{"compound": "MgLaCuZn (1 1 0) surface", "space_group": "F-43m", "system": "12.2 Å thick film", "method": "r2SCAN", "calculated band gap [eV]": 0.00}
{"compound": "Ti₈In (0 0 1) surface", "space_group": "I4/mmm", "system": "5.9 Å thick film", "method": "HSE06", "calculated band gap [eV]": 0.00}
{"compound": "In3GaV4O16", "space_group": "C2", "method": "mBJ", "calculated band gap [eV]": 2.67}
{"compound": "BaCu₄P₂", "space_group": "R-3m", "method": "HSE06", "calculated band gap [eV]": 0.00}